HSE06 gives ordered Na0.5Li0.5O (No. 187) an alloy formation enthalpy from the P-6m2 parent compounds LiO and NaO of 193.1 meV/atom.